crystal & symmetry & method & heat of formation [eV per atom] \\
\hline
Al2B5 & P6_3/mmc, hexagonal & r2SCAN meta-GGA & 0.2 \\
Al2MoO6 & P1, triclinic & r2SCAN meta-GGA & -2.6 \\
Bi3RhZrIr3O14 & R-3m, rhombohedral & DFT (PBEsol) & -1.4 \\
Y3Rh2Ge & Cmcm, orthorhombic & r2SCAN meta-GGA & -0.9 \\
MoNi3As3 & P1, triclinic & r2SCAN+rVV10 & -0.3 \\
layered LiMoO2 & R-3m & r2SCANh & -2.0 \\
YCu5S4 & P-1, triclinic & r2SCAN+rVV10 & -0.7 \\
VOF & P2/m, monoclinic & r2SCAN+U & -2.8 \\
BaCu2O3 & Fdd2, orthorhombic & r2SCAN meta-GGA & -1.4 \\
Cu2CoSe3 & P321, trigonal & r2SCAN+rVV10 & -0.3 \\
SrBiVO5 & P1, triclinic & r2SCAN+rVV10 & -2.5 \\
LaSmSiO5 & C2/c & r2SCAN meta-GGA & -3.6 \\